Compound & Space group & System & Method & Remark & Result \\
\hline
KCrAlH$_{6}$ & #187 & - & r²SCAN & - & energy above hull (E$_{hull}$) 27 meV/atom; energy of cohesion 2.60 eV/atom; crystal density 2.12 g/cc \\
LaYRuCu & #216 & - & r²SCAN & - & imaginary part of the dielectric constant due to interband transitions at 0.5 eV 20; imaginary part of the dielectric constant due to interband transitions at 0.75 eV 36; imaginary part of the dielectric constant due to interband transitions at 1 eV 56; imaginary part of the dielectric constant due to interband transitions at 1.25 eV 24; imaginary part of the dielectric constant due to interband transitions at 1.5 eV 17; imaginary part of the dielectric constant due to interband transitions at 2 eV 20 \\
Rb$_{3}$LiMn$_{2}$Cl$_{8}$ & #164 & - & r2SCAN+U+rVV10 shifted to the HSE06 gap & - & refractive index extrapolated to infinite wavelength 1.64; optical dielectric constant 2.70; real refractive index (589 nm) 1.66; birefringence Δn at long wavelengths 0.029; birefringence (λ = 589 nm) 0.031; V$_{d}$ 44 \\
Sr$_{2}$InS$_{4}$ & #2 & - & r2SCAN+rVV10 & - & elastic stiffness C44 21.8 GPa; elastic stiffness C55 23.9 GPa; elastic stiffness C66 23.6 GPa; elastic stiffness C14 -1.6 GPa; elastic stiffness C15 0.5 GPa; elastic stiffness C16 1.4 GPa \\
ZnCo$_{3}$Fe$_{8}$O$_{16}$ & #115 & - & r2SCAN+U & - & elastic stiffness C11 294 GPa; elastic stiffness C12 106 GPa; elastic stiffness C13 151 GPa; elastic stiffness C33 249 GPa; elastic stiffness C44 94.2 GPa; elastic stiffness C66 49.4 GPa \\
HfTa2Mo3 & P4/mmm & - & r²SCAN & - & position of the reflectivity dip 480 nm; reflectance at the dip 45 % \\
Y$_{3}$TcO$_{7}$ & #20 & - & r²SCAN & - & average volume per atom 13 Å3/atom \\
ScWIr$_{6}$ & #123 & - & r²SCAN & - & DOS(E$_{F}$) 0.45 per eV per atom \\
W$_{2}$Fe$_{5}$SiB$_{2}$ & #127 & - & r²SCAN & - & W 5d PDOS at E$_{F}$ (states/eV/W atom) 0.78; Fe 3d PDOS at E$_{F}$ (states/eV/Fe atom) 0.77; Si 3p PDOS at E$_{F}$ (states/eV/Si atom) 0.059; B 2p PDOS at E$_{F}$ (states/eV/B atom) 0.070 \\
Rb2BaSnO4 & I-4 & 119Sn Mössbauer spectrum & r²SCAN & - & tin isomer shift referenced to SnO$_{2}$ or CaSnO$_{3}$ 0.60 mm/s; quadrupole splitting (QS) at the Sn site -0.70 mm/s; electric field gradient (EFG) V$_{zz}$ at tin nuclei 8.40 ×10²¹ V/m²; tin electric field gradient (EFG) asymmetry parameter 0.00 \\
Pr4N2Se3 & C2/c & - & HSE06 & 4f levels left out & calculated smallest direct gap 2.16 eV \\
La2Ni3 & Cmce & - & r²SCAN & - & hyperbolic window width 0.00 eV; mean imaginary dielectric constant ε₂ due to interband transitions at wavelengths of 800 to 2500 nm 43 \\